low-density non-crystalline InGaZnO4 (mass density 5.53 g/cm³), Zn atom (bonded to 4 O; 3.43 Å from the defect) at an O vacancy holding two H (charge 0; as two H on metals; the missing O was bonded to 1 In and 2 Ga; nearest metals Ga at 1.6 Å, In at 2.2 Å, Ga at 2.5 Å, Zn at 2.9 Å and Ga at 3.6 Å); r2SCAN meta-GGA (remark: such values missed their lab check; a learned potential made the glass); ⁶⁷Zn C_Q: 14.5 MHz; electric-field-gradient (EFG) asymmetry η: 0.51